| compound | space group | case | functional | result |
|---|---|---|---|---|
| Tb3ONSe2 | C2/m, #12 | at 300 K | DFT (r2SCAN) | lattice thermal conductivity within one 100 nm grain (a) 2.3 W/(m K); lattice thermal conductivity within one 100 nm grain (b) 4.8 W/(m K); lattice thermal conductivity within one 100 nm grain (c) 2.0 W/(m K) |
| BaAg2SiSe2S2 | C2, #5 | - | r2SCAN+rVV10 | isochoric specific heat at 298 K 0.305 J/(g K) |